isolated Rh atom dissolved in a-SiOC (9% C, no H), net charge -1, mean of per-cell minimum-energy sites | r2SCAN (remark: the glass is a bond-switching model) | Q_B(Rh) -0.75 e | N↑ − N↓ 0.0 μB
W (tungsten) in Im-3m, vacancy-mediated migration of Rh, substituting for W, as a complex with a vacant W site | r2SCAN | Q_B(Rh, TS) from Bader charge analysis -0.91 e | Rh magnetic moment at the saddle point 0 μB | relaxation volume ΔV_rel at the transition state -6.7 Å³ | minimum Rh-W distance at the transition state 2.63 Å
surplus Rh atom in BPSG with three B and two P atoms per 14 Si atoms, net charge 0, mean of per-cell minimum-energy sites | r2SCAN (remark: the glass is a bond-switching model) | Q_B(Rh) 0.31 e | N↑ − N↓ 1 μB
Ta2N in P-31m, Rh migration by the vacancy mechanism, on Ta's site, paired with a vacancy of Ta | r2SCAN | Bader charge of Rh in the lowest-energy configuration -0.33 e | magnetic moment of the rhodium atom in the minimum-energy configuration 0 μB | relaxation volume Ω_rel of the lowest-energy state -5.8 Å³ | shortest Rh-N distance in the lowest-energy state 2.08 Å